Q: What does HISS give for a dangling O bond (O bonded to only one Hf) near the amorphous HfO2/single-layer WSe2 interface (1.2 Å into the amorphous HfO2 from interface 1, total charge 0, reaction: O-H + H′2 → O-H′ + HH′) (remark: one path at one site in one model; more than one step, with one saddle converged; not checked against measurements)?
A: The energy at the top of the reaction barrier, taking the isolated uncharged passivated site plus H2 in vacuum as zero is 0.81 eV.